a-Al2O3 slab with 7.2 surface OH per nm², Mo(C6H6)2 adsorbed on a full inhibitor layer of (dimethylamino)trimethylsilane (bound by SiMe3(NMe2) + H* → SiC3H9* + C2H7N; 2.7 per nm²), less one molecule per cell,, 1.11 nm² surface unit cell by transition-state theory on optB88-vdW//r²SCAN+rVV10 (remark: not checked against measurements; a structure isn't fully relaxed; one patch of a glass that a learned potential made; the slab has a lower form; with estimated vibrations) -> Arrhenius activation energy Ea,des for desorption of the intact molecule, T = 250 °C 1.07 eV, log10(k_des/s⁻¹) for molecular desorption at 150 °C 3.7, log10(k_des/s⁻¹) for molecular desorption at 250 °C 6.1, log10(k_des/s⁻¹) for molecular desorption at 350 °C 7.8
(111) surface of cubic bixbyite In2O3, initially clean, after substitution of 2 F for each of 5.1 O atoms per nm², surface unit cell of 1.78 nm² by RPBE//r²SCAN+rVV10 (remark: a rebuilt layer, which a real surface needn't reach) -> surface-modification-induced change in vacuum level relative to the electrostatic potential at the slab center 0.66 eV
indium gallium zinc oxide (ZnInGaO4) (space group #160), Ga-site La by DD-RSH-CAM -> emission FWHM at 300 K for electron capture in charge state +1 0.75 eV
MgO (100) surface, no adsorbates, reaction Mg* + CH3COOH(g) → Mg(CH3COO)* + H* (on O) at a top Mg atom (originally bonded to 5 O), surface unit cell of 1.41 nm² by HSE06-D3(BJ)//r²SCAN+rVV10 (remark: not checked against measurements) -> ΔE of ligand uptake -1.66 eV
(2×2)-O_fcc/Ir(111) at θ_O = 0.25, C atom (bonded to 3 H and C; one of 2 alike) of intact adsorbed acetylacetone (enol), areal coverage of 0.98 per square nanometer by r²SCAN+rVV10 (remark: a bond of the surface opens) -> bond distance R(C–H) 1.09 angstrom, C–C bond length 1.52 angstrom, z − z(top heavy atom of the adsorbate-free surface) 2.8 angstrom
process NI3(g) + e⁻ → NI2(g) + I⁺(g) + 2e⁻ by r²SCAN-D4//ωB97X-D3(BJ) (remark: not checked against measurements) -> thermodynamic threshold energy at 0 K 11.11 eV
cleavage of adsorbed SiHCl3 into adsorbed SiHCl2 and one Cl adatom on the Si-terminated (021) face of TiSi2 in the C49 structure (lattice constants ordered a < c < b) by optB88-vdW//rev-vdW-DF2 (remark: the same calculation in rev-vdW-DF2 missed its lab check; a lower path, on which other bonds change too, may exist; the saddle is mainly another motion than the bond's breaking; further bonds break past the saddle) -> forward activation barrier from the adsorbed reactant 0.53 eV, transition-state energy referenced to the vapor-phase reactant 0.08 eV
amorphous ZrF4, reaction Zr* + F* + Al(CH3)3(g) → Zr(CH3)* + AlF(CH3)2(g) at a top Zr atom (originally bonded to 6 F), 1.39 nm² cell by HSE06-D3(BJ)//r²SCAN+rVV10 (remark: not checked against measurements; one site of one small amorphous model) -> ΔE of ligand uptake 0.27 eV
alpha-quartz SiO2 (space group P3221), B on Si's site next to interstitial Cu, charge +1, C1 symmetry, atom: the defect's B, with 4 O and 1 Cu as neighbours by r2SCAN -> Einstein frequency along the stiffest axis (all other atoms fixed) 1036 cm^-1, Einstein wavenumber along the intermediate principal axis (all other atoms fixed) 814 cm^-1, single-atom vibrational frequency in the softest direction with all other atoms frozen 597 cm^-1
free-standing (001) slab of nonpolar orthorhombic (Pbcn) Hf0.5Zr0.5O2 with 6 cation layers, indices in the a, b, c = 5.0, 5.7, 5.2 Å setting, Hf/Zr alternating plane by plane, after adsorption of 2 H2O per side per 28 Å² cell by one-shot HSE06 on r²SCAN+rVV10 orbitals and geometries (remark: the same calculation in r2SCAN+rVV10 missed its lab check) -> specific surface energy (mean of both faces, relative to the crystal and free H2O at 0 K) -0.1 J/m2, total-energy change on adsorption per H2O added to the pristine slab (negative if stabilizing) -1.514 eV
Al vacancy on the Ca-terminated (311) surface of C15 Al2Ca, ideal bulk truncation, energetically most favorable termination by RPBE + transition-state theory with r²SCAN vibrations (remark: the same calculation in r2SCAN missed its lab check on pure metals' adatoms; a lower path may exist; this ideal face wouldn't be stable in equilibrium) -> log10 of the defect diffusion coefficient in cm²/s at 300 °C perpendicular to [0-11] -14.2, log10 of the surface diffusion coefficient for mass transport times layer thickness, δD_s in cm³/s, at 100 °C across [0-11] for the stoichiometric crystal -32.0, log10 of the surface diffusion coefficient for mass transport times layer thickness, δD_s in cm³/s, at 300 °C across [0-11] for the stoichiometric crystal -23.7, log10 of the surface diffusion coefficient for mass transport times layer thickness, δD_s in cm³/s, at 400 °C across [0-11] for the stoichiometric crystal -21.5
praseodymium-doped HfO2 in the polar Pca2_1 phase, Pr on 6.25% of cation sites with compensating V_O on 1.56% of O sites, zero external stress, one Hf30Pr2O63 SQS supercell, one domain, index 1 for the long axis and 3 for the polar axis, pointing along P relative to fluorite by LDA (remark: not checked against measurements) -> elastic stiffness coefficient c44 (Voigt notation) 90 GPa, elastic stiffness coefficient c55 (Voigt notation) 88 GPa, elastic stiffness coefficient c66 (Voigt notation) 124 GPa
Si0.5Ge0.5(100)(2×1) with one H per dimer atom, etch step (*Ge)2SiF2 + HF(g) → (*Ge)SiF3 + *GeH (HF breaking the Si-Ge back bond; once the site has reacted with 1 HF), initial bond lengths at one Si site: Si–F 1.60 and 1.60 Å, Si–Ge 2.37 and 2.37 Å, cell area 1.22 nm² by rev-vdW-DF2//r²SCAN+rVV10 (remark: not checked against measurements; one random arrangement of the alloy) -> initial-state adsorption energy E_ads (negative values indicate binding) -0.24 eV, ΔE_rxn (separated reactants → product) -0.97 eV
β-silicon nitride, N self-interstitial, spin-polarized, total moment 1 μB at charge state +2 and 0 μB at charge state +1 by DD-r²SCAN (remark: such values missed their lab check) -> effective phonon frequency ħΩ for charge state +2 in the +2/+1 configuration coordinate diagram 41 meV, structural relaxation energy of the q = +1 state from the atomic positions of the q = +2 state 1.32 eV, Huang–Rhys factor on the q = +1 potential energy surface, starting from the q = +2 structure 21, effective phonon frequency ħΩ for charge state +1 in the +2/+1 configuration coordinate diagram 57 meV, emission FWHM at 0 K for electron capture in charge state +2 0.46 eV
a-TiO2 slab with 4.1 surface OH per nm², reaction O-H* + Hf(NMe2)4 → O-Hf(NMe2)3* + HNMe2 (Hf(NMe2)4 = tetrakis(dimethylamido)hafnium) at a full inhibitor layer of aniline (bound by aniline + OH* → C6H6N* + H2O; 2.7 per nm²), less one molecule per cell,, supercell area 1.46 nm², p_gas = 10 Pa by transition-state theory on HSE06-D3(BJ)//r²SCAN+rVV10 (remark: not checked against measurements; one patch of a glass that a learned potential made; the separated products may be too high; with estimated vibrations) -> kB T² d ln k_des/dT for the gaseous product at 250 °C 1.00 eV, base-10 logarithm of the product desorption rate constant in s⁻¹ at 250 °C 8.3
(Ga, Mo) co-doped TiO2 in the α-PbO2 structure (2 Ga and 1 Mo on Ti sites per 8 f.u.), stress-free, lowest-energy arrangement identified by LDA (remark: the same calculation in r2SCAN+rVV10 missed its lab check; these methods wrongly put other TiO2 phases below rutile; the α-PbO2-type cell's phonons weren't tested) -> energy difference ΔE relative to the rutile structure -41.2 meV per formula unit
amorphous oxide of Ga and Zn in the atomic ratio 2:1, Zn atom (bonded to 4 O; 3.04 Å from the defect) at an O vacancy (charge +2; the missing O was bonded to 1 Ga and 2 Zn; nearest metals Ga at 1.9 Å, Zn at 2.9 Å, Ga at 2.9 Å, Zn at 3.0 Å and Zn at 3.1 Å) by LAK on r²SCAN geometries (remark: such values missed their lab check; a learned potential made the glass) -> C_Q (e²qQ/h) of ⁶⁷Zn 25.9 MHz
interstitial hydrogen near the interface between amorphous HfO2 and the underlying amorphous SiO2, z = 0.8 Å into a-SiO2 (z = 0 at interface 1), nearest bonded atoms 1 O at q = +1 and 1 Hf at q = -1, εF = ε_VBM of a-HfO2, μ set by molecular H2 by HSE06 (remark: one site in one model; the H stays a proton, with its electrons on the stack's own atoms; not converged with the cell's size; not checked against measurements) -> defect formation energy in charge state 0 1.88 eV
added W atom in a-TaB2, inserted into the largest voids, then relaxed, average over sites by r2SCAN (remark: not checked against measurements; a learned potential made the glass; the glass settled further at some sites) -> solution energy relative to bulk W 0.63 eV
amorphous In-Ga-Zn oxide (In:Ga:Zn = 2:1:2), Ga atom (bonded to 4 O; to 5 O without the defect; 2.42 Å from the defect) at interstitial H (charge +1; as a hydroxyl; nearest metals Ga at 2.4 Å, In at 2.4 Å, In at 2.7 Å, Zn at 2.8 Å and Zn at 3.0 Å) by r2SCAN (remark: not checked against measurements; a learned potential made the glass; without the cell's charged background, about 0.2 eV higher per unit of positive charge; with the core hole its sign may differ) -> initial-state Ga 1s core-level binding energy shift relative to the Ga average in the defect-free film 0.04 eV, Ga 1s BE shift (initial state only, same atom, defective minus pristine) 0.08 eV
I substituting for one Ti atom at a depth of 5.1 Å in Si/Ti-terminated Ti5Si3(0001), optimized geometry has I off its nominal site by BEEF-vdW on rescaled rev-vdW-DF2 geometries (remark: the same calculation in rev-vdW-DF2 missed its lab check on pure metals; a whole plane shifted sideways, so it may depend on the slab's size) -> E_f(I_Ti) vs. HI(g) − 0.5 H2(g) and solid Ti 3.84 eV
Ru(0001), with a quarter layer of O in hcp hollows (2×2), Cl atom (bonded to Mo, and to Ru of the surface) of intact adsorbed MoOCl4, coverage 0.99 per nm² by PBEsol ΔSCF on r²SCAN+rVV10 geometries (remark: not checked against measurements; at best metastable, as a reacted form is lower) -> Cl 2p3/2 BE shift (after adding the work function of the surface without adsorbates, reference: Cl attached to Mo in MoOCl4 vapor) -2.47 eV
a-Ta2O5 slab with 4.7 surface OH per nm², reaction O-H* + MoCl5 → O-MoCl4* + HCl at a full inhibitor layer of butanethiol (bound by BuSH + OH* → C4H9S* + H2O; 3.1 per nm²), 1.27 nm² surface unit cell by rev-vdW-DF2//r²SCAN+rVV10 (remark: not checked against measurements; from a constrained structure, not a true saddle; one patch of a glass that a learned potential made; other bonds change too; the reference layer relaxed to a lower form; the slab has a lower form) -> ΔE‡ relative to the separated reactants 0.06 eV, ETS(inhibited) − ETS(uninhibited), each at its best site 2.01 eV
thermal ALD of Al3Ti on Al-terminated Al3Ti(110) using TiCl4, Al(CH3)3 and H2 in sequence, doses: 10 Pa for 2 s then 100 Pa for 10 s then 100 Pa for 10 s, with 5 s purges by a mean-field microkinetic model on rev-vdW-DF2 (worse than guessing on published processes) (remark: this model missed its lab check; saturation is unsure, as dense layers rebuild the surface; etching, with solid TiC favoured; that may be false, as this functional puts deposition too far uphill; the amount may depend on the film's assumed reach) -> net Al growth per cycle at 300 °C -3.0 atoms/nm², net Ti growth per cycle at 300 °C -0.99 atoms/nm²
the gas-phase dissociative electron attachment e⁻ + SnMe3(OSiH3) → SnMe3⁻ + SiH3O by r²SCAN-D4//ωB97X-D3(BJ) (remark: not checked against measurements) -> thermodynamic threshold energy at 0 K 2.65 eV
surface reaction cyclo[C(CHC)CHCHCHCH](a) → CHCHC(CHC)CHCH(a) on the Co(0001) facet by harmonic transition-state theory on optB88-vdW//rev-vdW-DF2 (remark: the same calculation in rev-vdW-DF2 missed its lab check on barriers) -> log10 of the forward rate coefficient in s⁻¹ at 200 °C 3.4, log10 of the forward rate coefficient in s⁻¹ at 300 °C 5.0, log10 of the forward rate coefficient in s⁻¹ at 400 °C 6.2, common logarithm of the rate constant of the back reaction in s⁻¹ at 300 °C 8.3
dissociative (e,2e) ionization of gas-phase BH3(CO) to CO⁺ and neutral BH3 by PBE0-D3(BJ)//ωB97X-D3(BJ) (remark: not checked against measurements) -> thermodynamic threshold energy at 0 K 15.40 eV
clean monoclinic ZrO2(-111) surface, surface Zr atom (bonded to 7 O; 1.4 Å below the surface's top heavy atom; one of 3 alike) by PBEsol ΔSCF on r²SCAN+rVV10 geometries (remark: its lab check passed, but had no case like this; its calibration, in a metal, may not carry over; less sure for a transition metal in a compound) -> zirconium 3d5/2 ionisation energy referred to the vacuum level and calibrated against one measured line 186.21 eV
the gas-phase dissociative electron attachment e⁻ + ReO3(OH) → ReO3⁻ + OH by CCSD(T)//ωB97X-D3(BJ) (remark: not checked against measurements; some of this molecule's thresholds have a large triples correction) -> thermodynamic threshold energy at 0 K 1.05 eV
Ti + Xe system (two neutral atoms in free space), spin-polarized (unrestricted), lowest state found by scalar-relativistic CCSD(T) (remark: unlike r2SCAN's) -> N↑ − N↓ at 3 Å separation 2
bare Cu(111), ordered monolayer of the thiol C11H24OS (R-SH → RS* + ½ H2, R = 11-hydroxyundecyl), 3.64 molecules per nm², 1 per cell by optB88-vdW on rev-vdW-DF2 geometries (remark: not checked against measurements; noisy by about 0.05 eV) -> work function Φ of the uncoated substrate 5.08 eV
dimerized Si(100)-(2×1) surface saturated with one H atom per dimer atom, GeCl4 adsorbed, supercell area 1.18 nm², p_gas = 10 Pa by transition-state theory on ωB97M-V//r²SCAN+rVV10 (remark: not checked against measurements) -> log10 of the fractional coverage of physisorbed or chemisorbed intact molecules in equilibrium with the gas at 250 °C, not counting reactions -8.5